Calculated properties

| Formula | System | Method | Remark | Result |
|---|---|---|---|---|
| cubic yttria | substitutional tin impurity at the yttrium site (Sn_Y), 6-coordinate Y site, mean Y–O bond length 2.28 Å, spin-only moments 1 μB (charge 0) and 0 μB (charge -1) | HISS + one-dimensional multiphonon theory with HSE06 coupling | one charge is never the lowest (negative U); such values missed their lab check badly, and real capture can be far faster | direct multiphonon capture cross-section at 300 K (electron capture at charge 0) 9e-15 cm² |
| magnesia (MgO) | substitutional gold impurity at the magnesium site (Au_Mg), charge +2, spin 1/2, about D4h symmetry | HSE06 | - | net spin on all the Au atoms 0.38 electrons; net spin on all the Mg atoms 0.01 electrons; net spin on all the O atoms 0.61 electrons |
| amorphous InGaZnO_x (In/Ga/Zn molar ratio 1/3/6) | In atom (neighbours O at 2.06, 2.14, 2.16, 2.18 and 2.25 Å; nearest metal Zn at 3.04 Å; 5.19 Å from the defect) at an O vacancy with one H 4.0 Å away (charge 0; as H on metal; the missing O was bonded to 1 Ga and 3 Zn; the metals nearest to the vacant site are Zn at 1.6 Å, Zn at 1.7 Å, Zn at 1.8 Å, Zn at 3.5 Å and Zn at 3.5 Å) | r²SCAN | not checked against measurements; a learned potential made the glass; this method's Ga and In couplings were 30 to 70% too small in two measured radicals; the isotropic part lacks core polarization; this form is never the stable one in HSE06 | isotropic ¹¹⁵In hyperfine coupling 50.7 MHz; principal ¹¹⁵In hyperfine value (smallest in size) 48.6 MHz; principal ¹¹⁵In hyperfine value (middle in size) 49.3 MHz; principal ¹¹⁵In hyperfine value (largest in size) 54.4 MHz |
| H-decorated V_O near the interface between the (100) face of orthorhombic Hf0.5Zr0.5O2 and amorphous SiO2 | 0.7 Å from interface 1, on the orthorhombic Hf0.5Zr0.5O2 side | r²SCAN | one site in one model; the defect moves or rebonds away from this site; the passivant doesn't stay bonded at the defect; includes a wider rearrangement of the stack; its depth differs with its charge; not checked against measurements | passivation reaction energy (negative if exothermic) exchanging atoms with H2 molecules (Fermi level at mid-gap of orthorhombic Hf0.5Zr0.5O2) -0.31 eV |
| freestanding (001)-oriented monoclinic Hf0.5Zr0.5O2 (P21/c) thin film with a thickness of 6 cation layers | Hf and Zr in alternate planes, 2×1 cell, bare, doped with 1 Sr for Hf and 1 O vacancy per 53 Å² cell, dopants in the second cation layer at the face with the lower vacuum level before doping | r2SCAN+rVV10 | not checked against measurements; includes a lasting rearrangement of the host | solution energy (taking up rock-salt SrO and giving off monoclinic HfO2) 0.461 eV per Sr; change on doping in the vacuum-level step (face with the higher vacuum level before doping minus face with the lower vacuum level before doping) 0.45 eV |
| AlN(10-10), with one OH on each top Al and one H on each top N | reaction O-H* + TiCl4 → O-TiCl3* + HCl (first ligand exchange), 0.93 nm² cell | HSE06-D3(BJ)//r2SCAN+rVV10 | not checked against measurements; other bonds change too | reaction energy (from the separated reactants to the separated products) -1.05 eV; reaction energy (from the separated reactants to the adsorbed products, before desorption) -1.43 eV; desorption energy of the gaseous product 0.39 eV |
| silicon at the coincidence-site-lattice interface between ruthenium (0001) and titanium (0001) | lowest-energy site, 1 solute atom per 1.01 nm², 16:13 coincidence of surface unit cells, 13.9° in-plane rotation, Ti strained by 2.2% and 2.2% | r²SCAN | an idealized interface, with no sites tried inside the Ti; a lower structure may exist | shortest Si-Ru distance from the solute 2.40 Å; shortest Si-Ti distance from the solute 2.47 Å; Hirshfeld magnetic moment of the Si solute 0.00 μB; Voronoi volume of the Si solute 13.1 Å³ |
| amorphous InGaZnO_x (In/Ga/Zn molar ratio 3/1/2) | O atom (bonded to 2 In and 2 Zn; 3.78 Å from the defect) at interstitial H (charge -1; as a hydroxyl; nearest metals Zn at 2.4 Å, Zn at 2.5 Å, Ga at 2.9 Å, Ga at 3.2 Å and In at 3.3 Å) | r²SCAN | not checked against measurements; a learned potential made the glass; it may ionize in a larger cell; metals trap two of the electrons, and in HSE06 such forms are almost never as stable as charge +1; includes a lasting rearrangement of the glass; without the cell's charged background, about 0.2 eV higher per unit of positive charge; with the core hole its sign may differ | initial-state O 1s binding-energy shift (relative to its element's mean in the defect-free film) -0.27 eV; initial-state O 1s binding-energy shift (relative to the same atom without the defect) -0.32 eV |
| reaction Hf(CH3O)(MeCp)(CH3)* → Hf(CH3O)(MeCp)* + CH3* on Hf/N-terminated HfN(100) | - | RPBE//rev-vdW-DF2 | this method puts whole depositions too far uphill | reaction energy (each species adsorbed separately) -0.04 eV |
| the reaction Ru(Me-amd)2(CO)2* → Ru(Me-amd)(CO)2* + Me-amd* on Ru(10-15) precovered with 10.6 B per nm² | 1.69 nm² cell, Me-amd: N,N'-dimethylacetamidinate | optB88-vdW//rev-vdW-DF2 | the same calculation in rev-vdW-DF2 missed its lab check on clean surfaces' barriers; the surface itself rearranges; the search may have missed a lower arrangement of the layer; only an estimate, as no saddle converged | energy of the transition state relative to the gas-phase reactant -3.14 eV |
| pristine (110) face of RuAl | ordered monolayer of the thiol C12H26S (R-SH → RS* + ½ H2, R = dodecyl), 3.19 molecules/nm², 2 per cell | r2SCAN+rVV10 on rev-vdW-DF2 geometries | not checked against measurements; r2SCAN+rVV10's magnetism here may be an artefact | reaction energy per molecule (from the uncoated surface and the gas, negative if favourable) -3.10 eV; work function of the uncoated surface 4.81 eV |
| surface reaction SiH3Cl* → SiH3* + Cl* over MnP-structured RhSi(011), Si-terminated, axes b < a < c, with a preadsorbed F density of 10.1 per nm² | simulation cell of 1.58 nm² in the surface plane | harmonic transition-state theory on optB88-vdW//rev-vdW-DF2 | the same calculation in rev-vdW-DF2 missed its lab check on clean surfaces' barriers; the layer has a lower arrangement that the search missed; the barrier may be too high, as the path starts above the reactants' lowest state; the surface itself rearranges; counts from the reactant's rearranged layer; the top may be too high, as its layer is in a higher form than the reactant's; may include a further rebuilding of the surface; a lower path, on which other bonds change too, may exist; DFT didn't follow the whole path | log10 of the reaction probability per collision from the gas (300 °C, if the layer doesn't block it) -27.7 |
| protolytic elimination of HCl from SiHClF2 + HF to form SiHF3 in the gas phase | - | transition-state theory with Eckart tunneling on PW6B95-D3(BJ)//ωB97X-D3(BJ) | the same calculation in ωB97M-V missed its lab check on rates | log10 of the rate constant in cm³ molecule⁻¹ s⁻¹ (100 °C, high-pressure limit) -27.1; log10 of the rate constant in cm³ molecule⁻¹ s⁻¹ (200 °C, high-pressure limit) -24.1; log10 of the rate constant in cm³ molecule⁻¹ s⁻¹ (300 °C, high-pressure limit) -22.2; log10 of the rate constant in cm³ molecule⁻¹ s⁻¹ (400 °C, high-pressure limit) -20.8 |
| C-decorated Σ5 (210)[001] symmetric tilt grain boundary in bcc W | interstitial site, solute coverage 1.11 atoms/nm² | r²SCAN | - | shortest C-W distance 2.11 Å; Bader charge of the C solute -1.72 e; expansion normal to the boundary, relative to the clean one 0.03 Å |
| gas-phase dissociative electron attachment e⁻ + Hf(CF3)(NMe2)3 → Hf(CF3)(NMe2)2 + NMe2⁻ | - | PBE0-D3(BJ)//ωB97X-D3(BJ) | not checked against measurements | thermochemical threshold energy at 0 K 3.81 eV |
| bare rutile TiO2(110) | surface Ti atom (bonded to 5 O, and to O of the adsorbate; 1.3 Å below the adsorbate-free surface's top heavy atom; one of 2 alike) beside reacted HCOOH (split into CHO2 (on Ti) and H (on O)), coverage 0.87 per nm² | r2SCAN ΔSCF on r2SCAN+rVV10 geometries | other products may be lower; less sure for a transition metal in a compound | initial-state part of the Ti 2p3/2 shift (relative to the substrate's own line) 0.19 eV |